Calculated properties

At the vdW-DF2 level, MoCl5 adsorbed on TiN(111), with a full layer of O in the places of the next N, and H on one O in three (coverage 1.08 per nm², intact) (remark: an idealized termination; a bond of the surface opens) shows a shortest bond from adsorbate Cl to surface Ti of 2.45 Å.
According to r2SCAN+rVV10, the ClF3/C54-TiSi2(001) adsorption system with a bare substrate (coverage 0.64 per nm², reacted: split into Cl (on Ti) and 3 × F (on Ti), 3 Cl-F bonds opened) (remark: the thin slab distorts; the surface is metastable, as it has a lower form) has a shortest bond from adsorbate Cl to surface Ti of 2.25 Å and a shortest bond from adsorbate F to surface Ti of 1.79 Å.